Q: What does LAK ΔSCF on r²SCAN geometries give for a Ti atom (bonded to 2 C at 2.02 Å, 1 O at 2.05 Å and 2 Al at 2.83 to 2.91 Å; bonded to the added O; 2.2 Å into the electrode from the electrode's outer plane) at interstitial O (4.1 Å into the electrode from the electrode's outer plane) in a stack of monoclinic HfO2(001) between Ti3AlC(001) electrodes (remark: atoms' shifts narrowly missed their lab check; one small model of the interface; the stack's own moments are left out)?
A: The Ti 2p3/2 core-level binding energy referenced to EF and calibrated against one experimental peak is 454.23 eV and the Ti 2p binding energy shift with respect to the average peak position within the electrode without the defect is 0.12 eV.

Task: estimate the RPBE ΔSCF on r²SCAN+rVV10 geometries result for a surface Ti atom (bonded to 5 N, and to C of the adsorbate; 0.1 Å below the adsorbate-free surface's top heavy atom) beside intact adsorbed AlMe2Cl on pristine TiN(100) (adsorbed at a surface density of 0.86 × 10¹⁴ per cm²) (remark: its lab check passed, but had no case like this; its calibration, in a metal, may not carry over).
Answer: Ti 2p3/2 core-level binding energy relative to EF (calibrated against one experimental peak) 454.79 eV